Calculated properties

[PBEsol ΔSCF on r²SCAN+rVV10 geometries] hydrogen-passivated Si(100)-2×1 surface with a single H on every dimer atom, Cl atom (in Cl2Si; bonded to Si; one of 2 alike) of reacted SiCl2 (inserted into a surface Si-Si bond), coverage 0.85 per nm² (remark: its lab check passed, but had no case like this; other products may be lower): Cl 2p3/2 binding energy (referenced to the vacuum level of the adsorbate-free surface, calibrated to one measured line) = 203.89 eV
[PBEsol ΔSCF on r²SCAN+rVV10 geometries] pristine Mo(110), Cl atom (bonded to 3 Mo of the surface; one of 2 alike) of the adsorbed product of the step WCl4* → WCl3* + Cl* (earlier: WCl5 dissociates at its bond to Cl), coverage 0.89 per nm² (remark: its lab check passed, but had no case like this; the product may have lower forms): binding energy E_b of the chlorine 2p3/2 level with respect to the Fermi energy after calibration to one experimental line = 199.36 eV
[HSE06 ΔSCF on r²SCAN+rVV10 geometries] pristine am-Al2O3 surface, Cl atom (bonded to Al of the surface; one of 2 alike) of reacted SiCl4 (split into Cl2Si (on O) and 2 × Cl (on Al)), coverage 0.90 per nm² (remark: its lab check passed, but had no case like this; one small patch, and a learned potential made the glass; other products may be lower): Cl 2p3/2 binding energy (referenced to the vacuum level of the adsorbate-free surface, calibrated to one measured line) = 204.44 eV
[r²SCAN ΔSCF on r²SCAN+rVV10 geometries] pristine (010) facet of Pnma NiSi (smallest lattice constant b), Cl atom (in BCl2; bonded to B, and to Ni of the surface) of reacted BCl3 (split into BCl2 (on Ni and Si) and Cl (on Si)), coverage 0.89 per nm² (remark: its lab check passed, but had no case like this; the thin slab distorts; the surface is metastable, as it has a lower form; other products may be lower): binding energy E_b of the chlorine 2p3/2 level with respect to the Fermi energy after calibration to one experimental line = 198.61 eV
[PBEsol ΔSCF on r²SCAN+rVV10 geometries] hydroxylated m-HfO2(-111) with terminal and bridging OH coverages of 2.3 and 2.3 nm⁻², Cl atom (bonded to Ti; one of 2 alike) of intact adsorbed TiCl4, coverage 0.76 per nm² (remark: its lab check passed, but had no case like this; a bond of the surface opens): Cl 2p3/2 binding energy (referenced to the vacuum level of the adsorbate-free surface, calibrated to one measured line) = 203.69 eV
[HSE06 ΔSCF on r²SCAN+rVV10 geometries] bare amorphous InGaZnO4, Cl atom (bonded to Al, and to Zn of the surface) of intact adsorbed AlMe2Cl, coverage 0.86 per nm² (remark: its lab check passed, but had no case like this; one small patch, and a learned potential made the glass; at best metastable, as a reacted form is lower): Cl 2p3/2 binding energy (referenced to the vacuum level of the adsorbate-free surface, calibrated to one measured line) = 205.23 eV
[RPBE ΔSCF on r²SCAN+rVV10 geometries] bare (110) face of RuAl, Cl atom (bonded to W, and to Ru of the surface; one of 4 alike) of intact adsorbed WCl5, coverage 1.00 per nm² (remark: its lab check passed, but had no case like this; at best metastable, as a reacted form is lower): binding energy E_b of the chlorine 2p3/2 level with respect to the Fermi energy after calibration to one experimental line = 198.52 eV
[HSE06 ΔSCF on r²SCAN+rVV10 geometries] AlN(0001), with three F for every four top Al atoms, Cl atom (bonded to Al of the surface) of reacted AlMe2Cl (split into C2H6Al (on Al and F) and Cl (on Al)), coverage 1.00 per nm² (remark: its lab check passed, but had no case like this; the slab has an unscreened polarization field; the slab's own field lowers the top's lines by roughly 0.55 eV against the substrate's; other products may be lower): Cl 2p3/2 binding energy (referenced to the vacuum level of the adsorbate-free surface, calibrated to one measured line) = 204.65 eV
[r²SCAN ΔSCF on r²SCAN+rVV10 geometries] distorted form of the adsorbate-free c-TaN(100) surface, Cl atom (bonded to Mo, and to Ta of the surface; one of 2 alike) of intact adsorbed MoO2Cl2, coverage 0.65 per nm² (remark: its lab check passed, but had no case like this; the thin slab distorts; the surface is metastable, as it has a lower form; the slab is probably too thin, so it may be 0.4 eV off): binding energy E_b of the chlorine 2p3/2 level with respect to the Fermi energy after calibration to one experimental line = 199.22 eV
[PBEsol ΔSCF on r²SCAN+rVV10 geometries] non-crystalline Si3N4 functionalized with NH2 at 4.3 groups/nm² and NH at 4.3 groups/nm², Cl atom (bonded to Si; accepting an H bond from N; Cl-Si 2.08 Å; one of 2 alike) of intact adsorbed SiHCl3, coverage 0.86 per nm² (remark: its lab check passed, but had no case like this; one small patch, and a learned potential made the glass; the surface is metastable, as it has a lower form): Cl 2p3/2 binding energy (referenced to the vacuum level of the adsorbate-free surface, calibrated to one measured line) = 203.93 eV
[RPBE ΔSCF on r²SCAN+rVV10 geometries] pristine Al(111), Cl atom (in Cl3Mo; bonded to Mo, and to Al of the surface; one of 3 alike) of the adsorbed product of the step MoCl4* → MoCl3* + Cl* (earlier: MoCl5 dissociates at its bond to Cl), coverage 0.91 per nm² (remark: its lab check passed, but had no case like this; the product may have lower forms): binding energy E_b of the chlorine 2p3/2 level with respect to the Fermi energy after calibration to one experimental line = 198.76 eV
[r²SCAN ΔSCF on r²SCAN+rVV10 geometries] pristine Ru(0001), Cl atom (in Cl2MoO; bonded to Mo) of the adsorbed product of the step MoO2Cl2 → MoOCl2* + O*, coverage 0.99 per nm² (remark: its lab check passed, but had no case like this; the product may have lower forms): binding energy E_b of the chlorine 2p3/2 level with respect to the Fermi energy after calibration to one experimental line = 198.05 eV
[PBEsol ΔSCF on r²SCAN+rVV10 geometries] clean Ge(100)-p(2×2) with buckled dimers, Cl atom (bonded to Ge of the surface) of the adsorbed product of the step MoO2Cl2 → MoO2Cl* + Cl*, coverage 0.78 per nm² (remark: its lab check passed, but had no case like this; the product may have lower forms): Cl 2p3/2 binding energy (referenced to the vacuum level of the adsorbate-free surface, calibrated to one measured line) = 202.99 eV
[HSE06 ΔSCF on r²SCAN+rVV10 geometries] bare m-ZrO2(-111) surface, Cl atom (bonded to Si, and to Zr of the surface) of intact adsorbed SiMe3Cl, coverage 0.75 per nm² (remark: its lab check passed, but had no case like this; at best metastable, as a reacted form is lower): Cl 2p3/2 binding energy (referenced to the vacuum level of the adsorbate-free surface, calibrated to one measured line) = 205.31 eV
[PBEsol ΔSCF on r²SCAN+rVV10 geometries] pristine Cu(111), Cl atom (in Al2Cl5; bonded to Al; one of 2 alike) of reacted Al2Cl6 (split into Al2Cl5 (on Cu) and Cl (on Cu)), coverage 1.14 per nm² (remark: its lab check passed, but had no case like this; other products may be lower): binding energy E_b of the chlorine 2p3/2 level with respect to the Fermi energy after calibration to one experimental line = 198.51 eV
[r²SCAN ΔSCF on r²SCAN+rVV10 geometries] amorphous SiO2 with 4.1 OH per nm², Cl atom (in ClHf; bonded to Hf) of the adsorbed product of the step O-H* + (O)2HfCl2* → (O)3HfCl* + HCl (earlier: HfCl4 binds at O-H and loses Cl as HCl, then the grafted group loses Cl as HCl to another O-H), coverage 0.69 per nm² (remark: its lab check passed, but had no case like this; one small patch, and a learned potential made the glass; the surface is metastable, as it has a lower form; the product may have lower forms): Cl 2p3/2 binding energy (referenced to the vacuum level of the adsorbate-free surface, calibrated to one measured line) = 205.25 eV